First-principles data

compound, space group, experiment, functional, remark, formation energy [eV/atom]
Zn3MgTe2SSe, Amm2, -, r2SCAN meta-GGA, -, -0.84
SnPb3Te4, R-3m, -, r2SCAN meta-GGA, -, -0.45
YSbO2S, P3m1, -, HSE06 hybrid DFT, -, -2.07
PtBaGe3, I4mm, -, HSE06 hybrid DFT, -, -0.69
CdZnCa2Ba2S6, Amm2, -, mBEEF, -, -1.84
Ga3AlTa4B4, Cm, -, DFT (PBEsol), doubtful: it relaxed to a cell whose proportions differ from the given one's by over 8%, -0.48
CaPtGe, P63/mmc, -, rev-vdW-DF2, doubtful: it includes the strain energy of another functional's geometry, -0.82
MnFeCaGe2, I-4m2, -, HSE06 hybrid DFT, -, -0.33
ordered Sn0.1Si0.9, R3m, -, DFT-LDA, doubtful: it includes the strain energy of another functional's geometry, 0.07
GaAl2Zn9, P-1, -, DFT (PBEsol), -, 0.03
FeTeSe, Pmn2_1, -, r2SCAN meta-GGA, doubtful: two programs disagree under PBEsol, -0.17
YCdCsF6, P312, -, r2SCAN meta-GGA, -, -3.42
Cu5Sc, P6/mmm, -, r2SCAN meta-GGA, -, -0.14
ordered WGe0.5Si1.5, P4mm, -, r2SCAN+SOC, -, -0.16
SnCdSb2, I-42d, -, DFT-LDA, -, 0.00
ZnCd2SeTe2, Cmc2_1, -, DFT-LDA, doubtful: it includes the strain energy of another functional's geometry, -0.41
InHf2Mg, Fm-3m, -, r2SCAN-L, -, 0.05
Ca2LiNS, P4/mmm, -, PET-MAD-S 1.6+D3(BJ) (machine-learned potential), -, -1.51
GaK2Cs2I5, C2, -, PET-MAD-S 1.6 (machine-learned potential), -, -1.55
ordered CaS0.25Se0.75, Pmmm, -, DFT (PBEsol), -, -2.09
Al5CuHf, P4/mmm, -, HSE06 hybrid DFT, doubtful: it includes the strain energy of another functional's geometry, -0.24
SrMg3, Fm-3m, -, MACE-MPA-0 (machine-learned potential), -, -0.01
Li2Na2K4TeSe3, Fmm2, -, r2SCAN meta-GGA, -, -1.30
PtZr3S3Se5, P3m1, -, vdW-DF2, -, -1.23
Ga2AuMgBa, Imm2, -, DFT-LDA, -, -0.55
PbCdCu2S2Se2, C2, -, r2SCAN+rVV10+SOC, -, -0.40
AlHCl, I4/mmm, -, DFT-LDA, -, -0.35
Al3InN3P, P3m1, -, vdW-DF3-opt1, -, -0.77
VW2Nb2C5, P3m1, -, DFT (PBEsol), -, -0.19
Ni6Pt2Fe2CuMn, I4mm, -, BEEF-vdW, doubtful: it includes the strain energy of another functional's geometry, -0.03
CoSi2, I4/mcm, "CoSi2 (Fm-3m): formation enthalpy = -24.6 kcal/mol, or -0.356 eV/atom (298 K)", SevenNet-0 (machine-learned potential), -, -0.37
AuAgO2, Pmmm, -, MACE-MPA-0 (machine-learned potential), -, -0.25